First-principles data

We ran PET-OMAD-S (machine-learned potential) on HfRhAs (Pnma) and found that its modulus of rigidity (Hill average) is 75.96 GPa, its polycrystalline Young's modulus (Hill) is 200.5 GPa, its VRH Poisson's ratio is 0.320, its longitudinal wave velocity of the polycrystalline aggregate is 4.810 km s⁻¹, its polycrystalline transverse sound velocity is 2.476 km s⁻¹ and its Debye temperature (elastic) is 328.2 K. When Cu2Al2S2TeSe (Pm) is calculated with PET-MAD-S 1.6 (machine-learned potential), the modulus of rigidity (Hill average) is 27.71 GPa, the polycrystalline Young's modulus (Hill) is 72.81 GPa, the frequency of the highest optical mode at Γ in the computed cell is 436.9 cm⁻¹, the ΔH_mix relative to CuAlSTe (Ama2) and CuAlSSe (Ama2) is 4.183 meV per atom, the VRH Poisson's ratio is 0.314 and the longitudinal wave velocity of the polycrystalline aggregate is 4.809 km s⁻¹. When Ca5MnP4 (Cm) is calculated with MACE-MPA-0 (machine-learned potential) (remark: not the ground state), the modulus of rigidity (Hill average) is 24.78 GPa, the polycrystalline Young's modulus (Hill) is 62.75 GPa, the VRH Poisson's ratio is 0.266, the longitudinal wave velocity of the polycrystalline aggregate is 5.474 km s⁻¹, the polycrystalline transverse sound velocity is 3.090 km s⁻¹ and the Debye temperature (elastic) is 353.4 K. We ran DFT-PBEsol on Fr2Zn2Te3 (C2/m) and found that its modulus of rigidity (Hill average) is 8.97 GPa, its polycrystalline Young's modulus (Hill) is 22.96 GPa, its VRH Poisson's ratio is 0.280, its longitudinal wave velocity of the polycrystalline aggregate is 2.196 km s⁻¹ and its polycrystalline transverse sound velocity is 1.213 km s⁻¹. When CoPd7Pt (Imm2) is calculated with EAM (force field), the modulus of rigidity (Hill average) is 61.06 GPa, the polycrystalline Young's modulus (Hill) is 166.2 GPa, the frequency of the highest optical mode at Γ in the computed cell is 205.5 cm⁻¹, the VRH Poisson's ratio is 0.361, the longitudinal wave velocity of the polycrystalline aggregate is 4.671 km s⁻¹ and the polycrystalline transverse sound velocity is 2.179 km s⁻¹. When Zr2Ni2Au (P4/mbm) is calculated with PET-OMat-S (machine-learned potential), the modulus of rigidity (Hill average) is 54.77 GPa, the polycrystalline Young's modulus (Hill) is 146.1 GPa, the elastic stiffness constant C11 is 219.1 GPa, the elastic stiffness constant C12 is 98.59 GPa, the elastic stiffness constant C13 is 126.0 GPa and the elastic stiffness constant C33 is 183.0 GPa. When WTa4Nb2 (Cm) is calculated with PET-MAD-S 1.6 (machine-learned potential), the modulus of rigidity (Hill average) is 35.95 GPa, the polycrystalline Young's modulus (Hill) is 99.15 GPa, the frequency of the highest optical mode at Γ in the computed cell is 170.4 cm⁻¹, the ΔH_mix relative to WNb6 (C2/m) and WTa6 (C2/m) is -2.674 meV per atom, the VRH Poisson's ratio is 0.379 and the longitudinal wave velocity of the polycrystalline aggregate is 3.557 km s⁻¹. We ran PET-MAD-S 1.6+D3(BJ) (machine-learned potential) on chalcopyrite silver indium telluride and found that its modulus of rigidity (Hill average) is 10.21 GPa, its polycrystalline Young's modulus (Hill) is 28.37 GPa, its elastic stiffness constant C11 is 49.88 GPa, its elastic stiffness constant C12 is 40.37 GPa, its elastic stiffness constant C13 is 38.81 GPa and its elastic stiffness constant C33 is 49.14 GPa. We ran PET-OMAD-S+D3(BJ) (machine-learned potential) on InGa3Te2S2 (Pm) and found that its modulus of rigidity (Hill average) is 17.78 GPa, its polycrystalline Young's modulus (Hill) is 45.68 GPa, its frequency of the highest optical mode at Γ in the computed cell is 294.2 cm⁻¹, its ΔH_mix relative to Ga2TeS (R3m) and In2TeS (R3m) is 35.42 meV per atom and its VRH Poisson's ratio is 0.285. When Hf2MoO6 (C2/m) is calculated with MACE-MPA-0 (machine-learned potential), the modulus of rigidity (Hill average) is 89.10 GPa, the polycrystalline Young's modulus (Hill) is 233.3 GPa and the VRH Poisson's ratio is 0.309. When BaHBr2 (P2/m) is calculated with DFT (r2SCAN), the modulus of rigidity (Hill average) is 9.99 GPa, the polycrystalline Young's modulus (Hill) is 26.69 GPa, the VRH Poisson's ratio is 0.336, the longitudinal wave velocity of the polycrystalline aggregate is 3.086 km s⁻¹, the polycrystalline transverse sound velocity is 1.532 km s⁻¹ and the Debye temperature (elastic) is 166.4 K. When Ca3Ag6Sn4Si2 (C2/m) is calculated with PET-MAD-S 1.6 (machine-learned potential), the modulus of rigidity (Hill average) is 21.30 GPa, the polycrystalline Young's modulus (Hill) is 57.40 GPa, the frequency of the highest optical mode at Γ in the computed cell is 339.1 cm⁻¹, the ΔH_mix relative to CaAg2Si2 (I4/mmm) and CaAg2Sn2 (I4/mmm) is 18.88 meV per atom, the VRH Poisson's ratio is 0.347 and the longitudinal wave velocity of the polycrystalline aggregate is 3.792 km s⁻¹. When TiMnPtAl (F-43m) is calculated with MACE-MPA-0 (machine-learned potential), the modulus of rigidity (Hill average) is 67.06 GPa, the polycrystalline Young's modulus (Hill) is 175.7 GPa, the elastic stiffness constant C11 is 198.3 GPa, the elastic stiffness constant C12 is 132.4 GPa, the elastic stiffness constant C44 is 107.6 GPa and the VRH Poisson's ratio is 0.310. We ran PET-OMat-S (machine-learned potential) on ordered FeGa0.25Al0.75 (Pmmm) and found that its modulus of rigidity (Hill average) is 66.84 GPa, its polycrystalline Young's modulus (Hill) is 176.7 GPa and its VRH Poisson's ratio is 0.322. We ran MACE-MPA-0 (machine-learned potential) on V4Fe3CoPt2Ni6 (C2) and found that its modulus of rigidity (Hill average) is 90.84 GPa, its polycrystalline Young's modulus (Hill) is 237.0 GPa, its frequency of the highest optical mode at Γ in the computed cell is 287.5 cm⁻¹, its ΔH_mix relative to V2Fe2PtNi3 (I4mm) and V2Co2PtNi3 (I4mm) is -3.621 meV per atom, its VRH Poisson's ratio is 0.305 and its longitudinal wave velocity of the polycrystalline aggregate is 5.704 km s⁻¹. We ran PET-MAD-S 1.6 (machine-learned potential) on CaZnSn (F-43m) and found that its modulus of rigidity (Hill average) is 28.27 GPa, its polycrystalline Young's modulus (Hill) is 70.30 GPa, its elastic stiffness constant C11 is 89.73 GPa, its elastic stiffness constant C12 is 23.59 GPa, its elastic stiffness constant C44 is 25.46 GPa and its VRH Poisson's ratio is 0.243.